According to r2SCAN, LaNiPO [P4/nmm] has a formation energy of -2.13 eV per atom.
According to HSE06, BaPbMgF6 [I4mm] has a formation energy of -3.37 eV per atom.
According to r²SCAN+U, K5V10O4F17 [Cmm2] has a formation energy of -2.82 eV per atom.
According to r²SCAN+D4, As3PO2S4 [P21/m] has a formation energy of -0.66 eV per atom.
At the r2SCAN level, Ba2ZnI4F2 [P-4m2] shows a formation energy of -2.35 eV per atom.
According to r²SCAN+U+rVV10, MnI2 [P42/nmc] has a formation energy of -0.79 eV per atom. In the lab, MnI2 (P-3m1) shows a formation enthalpy of -59.3 kcal/mol, or -0.857 eV/atom (298 K).
At the r2SCAN level, Rb2La4O7 [R3m] shows a formation energy of -3.11 eV per atom.
At the r2SCAN level, Na2CdCl4 [Imma] shows a formation energy of -1.77 eV per atom.
At the r²SCAN+rVV10 level, Rb2ReCl6 [Fm-3m] shows a formation energy of -1.68 eV per atom.
According to r²SCAN+rVV10, KSrI3 [Pnma] has a formation energy of -1.84 eV per atom.
At the r²SCAN+rVV10 level, Rb2CuInCl6 [Fm-3m] shows a formation energy of -1.67 eV per atom.
At the r²SCAN+U level, cubic CsFeO2 shows a formation energy of -1.76 eV per atom.
At the r2SCAN level, Rb8Gd2O7 [P21/c] shows a formation energy of -1.91 eV per atom.
At the r2SCAN level, CsLi2NbS4 [I-42m] shows a formation energy of -1.35 eV per atom.
At the r2SCAN level, YPt [Pm-3m] shows a formation energy of -1.27 eV per atom. As measured, YPt (phase not stated) has a formation enthalpy of -208 kJ/mol (298 K, high temperature calorimetry).
According to r²SCAN+U, SrCo(AsO4)(OH) [P212121] has a formation energy of -1.97 eV per atom.